Simulation summary

r2SCAN+SOC run on BaSc2F8 in C2/m, holes (remark: The holes are so heavy that they may hop rather than move in bands, which the calculation assumes) finished: S (300 K, doping 1e+18 cm⁻³) = 824 μV/K, S (300 K, doping 1e+19 cm⁻³) = 625 μV/K, S (300 K, doping 1e+20 cm⁻³) = 427 μV/K, S (300 K, doping 1e+21 cm⁻³) = 226 μV/K